Computed values

[r2SCAN+rVV10] PbZrO3(001) covered by Sr2Nb5O9(001) (remark: this method failed a lab check: work of separation): work of separation W_sep = 2.67 J m⁻²
[r2SCAN+rVV10] RbPrSe2(10-14) covered by ZrTe3(001) (remark: this method failed a lab check: work of separation): work of separation W_sep = 0.362 J m⁻²